monoclinic GaAlN2 (Cm, monoclinic) (+2.25% uniaxial strain along [100], other dimensions held) was studied in r²SCAN, where its average distance from each atom to its closest neighbor equals 1.914 Å, its min. N–1NN distance equals 1.901 Å and its longest N–X distance (X = first-shell neighbor) equals 1.975 Å.

tetragonal CdHg2Zn2Se5 (I-4m2, tetragonal) (+2% biaxial strain in the (001) plane, other dimensions held) was studied in r²SCAN, where its average distance from each atom to its closest neighbor equals 2.598 Å, its min. Hg–1NN distance equals 2.694 Å and its longest Hg–X distance (X = first-shell neighbor) equals 2.696 Å.

Within r²SCAN, orthorhombic Ti3Zn2Cd (Cmmm, orthorhombic) (on the lattice of Ti3Zn2Ga) is found to have an average distance from each atom to its closest neighbor of 2.722 Å and an average nearest-neighbor distance at the 12-coordinate Cd site of 2.807 Å.

TiW3 (Immm) (on the lattice of TiCr3) was studied in r²SCAN, where its average distance from each atom to its closest neighbor equals 2.515 Å and its average first-shell bond length around the W site equals 2.656 Å.

rhombohedral Sr2AuO2Br (R-3m, rhombohedral) (on the lattice of Sr2AuO2Cl) was studied in r²SCAN, where its average distance from each atom to its closest neighbor equals 2.331 Å and its average nearest-neighbor distance at the 12-coordinate Br site equals 3.388 Å.

Within r²SCAN, tetragonal Mg2Sc2Ni (I4/mmm, tetragonal) (+2% biaxial strain in the (001) plane, other dimensions held) is found to have an average distance from each atom to its closest neighbor of 2.908 Å, a min. Ni–1NN distance of 2.752 Å and a longest Ni–X distance (X = first-shell neighbor) of 2.752 Å.

Within r²SCAN, rock-salt CdS (Fm-3m) (+3% biaxial strain in the (111) plane, other dimensions held) is found to have an average distance from each atom to its closest neighbor of 2.785 Å, a min. S–1NN distance of 2.785 Å and a longest S–X distance (X = first-shell neighbor) of 2.785 Å.

Within r²SCAN, cubic SrCaAuAs (F-43m, cubic) (on the lattice of SrCaAuSb) is found to have an average distance from each atom to its closest neighbor of 3.335 Å and an average nearest-neighbor distance at the 8-coordinate As site of 3.335 Å.

monoclinic In5Al (C2/m, monoclinic) (on the lattice of In5Sn) was studied in PBEsol, where its average distance from each atom to its closest neighbor equals 3.106 Å and its average nearest-neighbor distance at the 12-coordinate Al site equals 3.324 Å.

SnNb2O6 (C2/c) (-3.6% uniaxial strain along [100], other dimensions held) was studied in r²SCAN, where its average distance from each atom to its closest neighbor equals 1.902 Å, its min. O–1NN distance equals 1.833 Å and its longest O–X distance (X = first-shell neighbor) equals 2.222 Å.

Within r²SCAN+rVV10, litharge (lead(II) oxide) (+1.6% uniaxial strain along [100], other dimensions held) is found to have an average distance from each atom to its closest neighbor of 2.318 Å, a min. O–1NN distance of 2.318 Å and a longest O–X distance (X = first-shell neighbor) of 2.329 Å.

tetragonal Cu2InGaTe4 (I-4, tetragonal) (+2.25% biaxial strain in the (110) plane, other dimensions held) was studied in r²SCAN, where its average distance from each atom to its closest neighbor equals 2.653 Å, its min. Cu–1NN distance equals 2.610 Å and its longest Cu–X distance (X = first-shell neighbor) equals 2.643 Å.

Within r²SCAN, rhombohedral InAl2B2As5 (R3m, rhombohedral) (+3.38% shear strain between [11-20] and [0001]) is found to have an average distance from each atom to its closest neighbor of 2.257 Å, a min. As–1NN distance of 2.074 Å and a longest As–X distance (X = first-shell neighbor) of 2.533 Å.

Within HSE06, NaAgGa2Te4 (I-4) (-2.25% biaxial strain in the (001) plane, other dimensions held) is found to have an average distance from each atom to its closest neighbor of 2.669 Å, a min. Te–1NN distance of 2.601 Å and a longest Te–X distance (X = first-shell neighbor) of 2.927 Å.

orthorhombic Ga4AlP5 (Imm2, orthorhombic) (on the lattice of Ga4AlAs5) was studied in r²SCAN, where its average distance from each atom to its closest neighbor equals 2.453 Å and its average nearest-neighbor distance at the 4-coordinate P site equals 2.455 Å.

La3NOS2 (C2/m) (+0.75% shear strain between [100] and [010]) was studied in r²SCAN, where its average distance from each atom to its closest neighbor equals 2.507 Å, its min. La–1NN distance equals 2.262 Å and its longest La–X distance (X = first-shell neighbor) equals 2.485 Å.

Within r²SCAN, YGaAl2N4 (Cm) (on the lattice of ScGaAl2N4) is found to have an average distance from each atom to its closest neighbor of 1.897 Å and an average nearest-neighbor distance at the 4-coordinate Y site of 2.124 Å.

ferroelectric LiNbO3 (R3c) (+1% biaxial strain in the (11-20) plane, other dimensions held) was studied in HSE06, where its average distance from each atom to its closest neighbor equals 1.908 Å, its min. Li–1NN distance equals 2.081 Å and its longest Li–X distance (X = first-shell neighbor) equals 2.255 Å.

Within r²SCAN, chalcopyrite cadmium germanium arsenide (+3.6% shear strain between [001] and [110]) is found to have an average distance from each atom to its closest neighbor of 2.487 Å, a min. Ge–1NN distance of 2.430 Å and a longest Ge–X distance (X = first-shell neighbor) of 2.463 Å.

tetragonal La2CdO2 (I4/mmm, tetragonal) (on the lattice of La2ZnO2) was studied in PBEsol, where its average distance from each atom to its closest neighbor equals 2.587 Å and its average nearest-neighbor distance at the 22-coordinate Cd site equals 3.787 Å.

CsCl-type iron monosilicide (+2% biaxial strain in the (110) plane, other dimensions held) was studied in r²SCAN, where its average distance from each atom to its closest neighbor equals 2.377 Å, its min. Fe–1NN distance equals 2.377 Å and its longest Fe–X distance (X = first-shell neighbor) equals 2.408 Å.

Within r²SCAN, cubic CaAl3 (Fm-3m, cubic) (on the lattice of CaMg3) is found to have an average distance from each atom to its closest neighbor of 3.227 Å and an average nearest-neighbor distance at the 8-coordinate Al site of 3.227 Å.

TiNb3C4 (Pm-3m) (on the lattice of Nb3CrC4) was studied in r²SCAN, where its average distance from each atom to its closest neighbor equals 2.215 Å and its average nearest-neighbor distance at the 6-coordinate Ti site equals 2.215 Å.

Within r²SCAN, rhombohedral Ga7P5Sb2 (R3m, rhombohedral) (on the lattice of In7P5Sb2) is found to have an average distance from each atom to its closest neighbor of 2.560 Å and an average nearest-neighbor distance at the 4-coordinate Ga site of 2.641 Å.